Calculated properties

r2SCAN+rVV10 gives tetrakis(ethylmethylamido)hafnium adsorbed on Si(100)-(2×1):Cl with one Cl per dimer atom (1.18 nm² cell) (remark: an electron probably moves on adsorption; crowded by its periodic images) a change in the cell's dipole moment on adsorption (positive if its positive end points outward) of 0.10 e Å, a zero-point correction to the adsorption energy of 0.02 eV and a harmonic entropy of adsorption (250 °C, 1 bar) of -219 J/(mol K).

transition-state theory on rev-vdW-DF2//r2SCAN+rVV10 gives the reaction [C6H6N]* + MoO2Cl2 → Cl* + [C6H6N]MoO2Cl at a full inhibitor layer of aniline (bound by aniline + OH* → C6H6N* + H2O; 3.3 per nm²) on hydroxylated hexagonal La2O3(0001), with 10.0 OH per nm² (1.20 nm² cell, gas at 10 Pa) (remark: not checked against measurements; from a constrained structure, not a true saddle; other bonds change too; the constraint may raise the top; the slab has a lower form; the surface has many forms, and lower ones may exist; with estimated vibrations) a log10 of the reverse rate constant in s⁻¹ (400 °C) of 2.6.

ωB97M-V//r2SCAN+rVV10 gives the reaction MoOF3* + H2 → MoHOF2* + HF on AlN(0001) with every outermost Al atom capped by NH2 or NH3 in a 3:1 ratio, after MoOF4 reacts at N-H* to give N-MoOF3* and HF (1.00 nm² cell) (remark: not checked against measurements; the polar slab has an unscreened field; the precursor's own reaction is doubtful; the reference surface relaxed to a lower form) an activation barrier (from the adsorbed state) of 1.48 eV, a transition-state energy (relative to the separated reactants) of 1.39 eV, a reaction energy (from the separated reactants to the adsorbed products) of 0.98 eV, a reaction energy (from the separated reactants to the separated products) of 1.40 eV and a desorption energy of the gaseous product of 0.41 eV.

transition-state theory on optB88-vdW//r2SCAN+rVV10 gives the reaction MoCl5 → MoCl4* + Cl* at a full inhibitor layer of methanesulfonic acid (bound by MeSO3H → CH3SO3* + ½ H2; 5.6 per nm²), less one molecule per cell, on bare (100) face of TiN (1.78 nm² cell, gas at 10 Pa) (remark: not checked against measurements; each molecule is taken to wait as the bound ion; from a constrained structure, not a true saddle; with estimated vibrations) a log10 of the reverse rate constant in s⁻¹ (400 °C) of 8.0.

transition-state theory on r2SCAN+rVV10 predicts that the reaction MoF6 → MoF4* + F* + F* at a full inhibitor layer of butylphosphonic acid (bound by BuPO3H2 → PC4H10O3* + ½ H2; 5.9 per nm²) on pristine Mo(110) (1.54 nm² cell, gas at 10 Pa) (remark: not checked against measurements; a higher saddle may lie on the way; an inhibitor lifts off the surface, over an unknown barrier; each molecule is taken to wait as the bound ion; from a constrained structure, not a true saddle; includes a rearrangement of the surface; the adsorbed precursor is ionized, so this holds only at about one per cell; the inhibitors move aside, over an unknown barrier; the product can fall back, so it assumes a further step that takes 1 s; the top may be a constrained point on the way into the layer; with estimated vibrations) has a log10 of the net rate per site in s⁻¹, ignoring competing reactions (250 °C) of -23.1, a log10 of the net rate per site in s⁻¹, ignoring competing reactions (400 °C) of -19.1 and a log10 of the net rate per site in s⁻¹, ignoring competing reactions (550 °C) of -17.8.

transition-state theory on HSE06-D3(BJ)//r2SCAN+rVV10 gives (cyclopentadienyl)tris(dimethylamido)hafnium adsorbed on a full inhibitor layer of octylphosphonic acid (bound by OctPO3H2 + OH* → PC8H18O3* + H2O; 4.1 per nm²), less one molecule per cell, on a-SiO2 slab with 4.1 surface OH per nm² (1.45 nm² cell, gas at 10 Pa) (remark: not checked against measurements; one patch of a glass that a learned potential made; the reference layer relaxed to a lower form; the slab has a lower form; with estimated vibrations) a log10 of the equilibrium fractional coverage by the intact molecule, ignoring reactions (250 °C) of -8.4.

rev-vdW-DF2//r2SCAN+rVV10 predicts that the reaction C2F3O* + H2 → C2HF3O + H* at a full inhibitor layer of CF3COOH (bound by CF3COOH → C2OF3* + O* + ½ H2; 3.4 per nm²) on pristine W(110) (1.48 nm² cell) (remark: r2SCAN+rVV10 missed its lab check on layers' densities and losses) has an activation barrier (from the adsorbed state) of 0.06 eV, a transition-state energy (relative to the separated reactants) of 0.04 eV, a largest barrier from a minimum on the path itself of 1.05 eV, a reaction energy (from the separated reactants to the adsorbed products) of -0.38 eV, a reaction energy (from the separated reactants to the separated products) of 1.59 eV and a desorption energy of the gaseous product of 1.97 eV.

transition-state theory on ωB97M-V//r2SCAN+rVV10 gives the reaction O-H* + HfCl4 → O-HfCl3* + HCl on aminated monoclinic HfO2(001), with 3.8 bridging NH2 and 3.8 bridging OH per nm² (1.06 nm² cell, gas at 10 Pa) (remark: r2SCAN+rVV10 missed its lab check on sticking probabilities; the slab has a lower form) a Arrhenius activation energy of the reaction from the adsorbed state (250 °C) of 1.11 eV, a log10 of the rate constant of the reaction from the adsorbed state in s⁻¹ (250 °C) of 2.0, a log10 of the reverse rate constant in s⁻¹ (250 °C) of 2.2 and a log10 of the reaction probability per collision (250 °C) of 0.0.